We ran r2SCAN meta-GGA on lanthanum cobalt hafnium nitride (LaCoHf2N4) (Cmcm) and found that its La 5d partial density of states at the Fermi level per eV per La atom is 0.17, its La 4f partial density of states at the Fermi level per eV per La atom is 0.063, its Co 3d partial density of states at the Fermi level per eV per Co atom is 0.83, its Hf 5d partial density of states at the Fermi level per eV per Hf atom is 0.19 and its N 2p partial density of states at the Fermi level per eV per N atom is 0.077.

When thallium titanium chloride (TlTi2Cl6) (C2/m) is calculated with r2SCAN+U+rVV10, the NV (300 K) is 4.5e+20 per cm³, the energy separation to the next valence band of the same spin is 0.42 eV and the energy separation between the spin-up and spin-down valence-band maxima is 2.11 eV.

When the Ca-Co-Sn compound CaCo2Sn2 (C2/m) is calculated with HSE06 hybrid DFT, the theoretical bandgap energy is 0.0 eV.

We ran HSE06 hybrid DFT on Ni3Te2 (C2/m) and found that its theoretical bandgap energy is 0.0 eV.

We ran r2SCAN meta-GGA on lanthanum cobalt nickel germanide (La2CoNiGe4) (Amm2) and found that its elastic constant C44 is 64.0 GPa, its elastic constant C55 is 69.6 GPa and its elastic constant C66 is 50.5 GPa.

We ran r2SCAN meta-GGA on the Cr-Ni-Rh compound Cr2Ni6Rh (Fmmm) and found that its shear modulus is 101 GPa, its elastic modulus is 256 GPa, its negative ratio of transverse to axial strain is 0.27, its ρ is 9.04 g/cm^3, its hydrostatic bulk modulus is 186 GPa and its AU is 0.99.

When the Ni-Pt-Zn compound NiPtZn2 (I4/mmm) is calculated with r2SCAN meta-GGA, the compression modulus is 182 GPa.

We ran r2SCAN meta-GGA on CaSeO4 (I41/a) and found that its band gap pressure coefficient is 40.5 meV/GPa, its theoretical ∂Eg/∂(ln V) is -3.53 eV, its theoretical dE_g^dir/d ln V is -3.27 eV and its hydrostatic bulk modulus is 87.1 GPa.

We ran r2SCAN meta-GGA on ordered Sr1.5Ca1.5Ga2 (Amm2) and found that its magnetic moment is 0.0 μB per atom.

When the Mn-Pt-Ag compound Mn3Pt12Ag (P4/mmm) is calculated with r2SCAN meta-GGA, the largest sphere-integrated spin magnetic moment is 4.09 μB.

We ran r2SCAN meta-GGA on the La-Pt-Zn compound LaPt4Zn (F-43m) and found that its density of states at the Fermi level with spin-orbit coupling is 0.39 per eV per atom and its spin-orbit-corrected cohesive energy E_coh is 5.12 eV/atom.

When yttrium cobalt silicide (YCo3Si7) (R-3c) is calculated with r2SCAN meta-GGA, the mean interband ε″ (800–2500 nm) is 19.

When the Sc-Rh compound ScRh2 (Fd-3m) is calculated with r2SCAN meta-GGA, the optical dielectric constant (real part, 633 nm) is -18 and the ε″(633 nm) is 39.

We ran r2SCAN meta-GGA on the Ca-Cu-Al compound CaCu3Al2 (Cmmm) and found that its width of the photon-energy range with hyperbolic dispersion is 0.00 eV and its mean interband ε″ (800–2500 nm) is 39.

We ran r2SCAN meta-GGA on the Sc-Ga-Sn compound Sc6Ga2Sn (Immm) and found that its n(Sc 3d) per atom summed over filled states is 1.8, its Sc 3d-band center vs. EF (occupied states) is -1.23 eV, its n(Ga 4s) per atom summed over filled states is 1.2, its Ga 4s-band center vs. EF (occupied states) is -6.55 eV, its n(Ga 4p) per atom summed over filled states is 2.8 and its Ga 4p-band center vs. EF (occupied states) is -2.09 eV.

When Ag2Au3S3 (C2) is calculated with r2SCAN+rVV10, the average Bader volume per Ag atom is 18.8 Å^3, the average Bader volume per Au atom is 24.9 Å^3 and the average Bader volume per S atom is 21.0 Å^3.